First-principles data

tetragonal HgSr₂Ba₂ in I4/mmm, wavelength: 555, thickness: 10 by DFT (PBEsol) -> least plasma energy over polarisations 2.12 eV, ratio of the second-greatest to the greatest of the three principal plasma energies 1, width of the clear window above the lowest plasmon 0.00 eV, reflectance at 555 nm 60 %, plasmonic quality −ε1/ε2 at 555 nm 0.87, lightness L* 81
tetragonal BiGa₂As in P4̄m2 by r²SCAN+rVV10 -> volume 26.8 Å³/atom
rhombohedral Bi₂CaK₄ in R3̄m by r²SCAN, of the electrons alone -> birefringence 0.006, refractive index 2.883
monoclinic KTeSe in C2/c by r²SCAN+rVV10 -> volume 36.4 Å³/atom
tetragonal PtLi₂H₂ in I4/mmm, wavelength: 633, thickness: 10 by r²SCAN, for the best-conducting or the mean polarisation -> energy of the lowest plasmon for the best-conducting or the mean polarisation 3.60 eV
Li2TaNbO6 in R3 by r²SCAN+rVV10 -> density 6.11 g/cm³, energy above competing phases 2 meV/atom, cohesive energy 6.45 eV/atom
hexagonal Al₂FeZr₆ in P6̄2m by DFT (PBEsol) -> density 6.22 g/cm³, states at Fermi level 1.21 per eV per atom
cubic SnHgSr₂ in Fm3̄m by r²SCAN with spin-orbit coupling -> inversion energy by r2SCAN (negative if inverted) 0.01 eV
orthorhombic Mg₄SrGe in Cmcm by r2SCAN meta-GGA -> phonon-limited resistivity at 300 K 18.5 μΩ cm
rhombohedral As₂Te₂Se in R3̄m by r²SCAN+D4 -> volume 26.8 Å³/atom
hexagonal CuLuSi in P6₃mc by r2SCAN meta-GGA -> net magnetic moment 0.00 μB/atom
monoclinic LaLi₂SbS₄ in C2 by r2SCAN meta-GGA -> formation energy -1.43 eV/atom